Computed values

| Compound | Space group | Functional | Result |
|---|---|---|---|
| Ba2Au3P | Pmm2 | DFT-r2SCAN | elastic tensor component C<sub>44</sub> 22.9 GPa; elastic tensor component C<sub>55</sub> 18.1 GPa; elastic tensor component C<sub>66</sub> 23.1 GPa |
| Y<sub>2</sub>TiPt<sub>2</sub>In<sub>3</sub> | No. 38 | DFT-r2SCAN | elastic tensor component C<sub>11</sub> 123 GPa; elastic tensor component C<sub>12</sub> 77.0 GPa; elastic tensor component C<sub>13</sub> 63.0 GPa; elastic tensor component C<sub>22</sub> 144 GPa; elastic tensor component C<sub>23</sub> 78.2 GPa; elastic tensor component C<sub>33</sub> 183 GPa |